[DFT-r2SCAN] Hf2V3Co (R-3m): product of resistivity and electron mean free path along the c direction = 17.32 10⁻¹⁶ Ω m²
[DFT-HSE06] AlPS4 (I-4), -2% biaxial strain in the (001) plane: computed band gap = 3.49 eV
[PBEsol+DMFT] CaLuNi2As2 (P-3m1): largest local d moment surviving at long times in the paramagnet = 0.058 μ_B, max. d-shell μ_inst = 0.942 μ_B, mass enhancement factor = 1.245
[DFT-HSE06] La2FeAlO6 (I4/m), (001)-plane biaxial strain: +1.5% (remark: not the ground state): mean in-plane stress (negative in compression) = 4.508 GPa
[DFT-PBEsol] MnNiGa (P6_3/mmc): volume = 12.1 Å³ per atom
[DFT-PBEsol] BaYAuTe3 (P2_1/m): ΔE_f = -1.24 eV per atom
[HISS] Si2CSn (Fmm2), +3% biaxial strain in the (010) plane, other dimensions held: computed band gap = 0.58 eV
[DFT-r2SCAN] BaPdSi2Ge (Fmm2): volume = 20.7 Å³ per atom
[r2SCAN+SOC] ZrTaAu (P4/nmm): volume = 19.2 Å³ per atom
[DFT-r2SCAN] RbKPdBr2Cl2 (P2/m) (remark: doubtful): hole effective mass (harmonic mean over directions) = 3.119 m₀
[DFT-HSE06] NaIrSe2 (R-3m): maximum zone-centre vibrational frequency of the computational cell = 227.9 cm⁻¹
[DFT-r2SCAN] In3B2P4Sb (R3m): ΔE_f = 0.07 eV per atom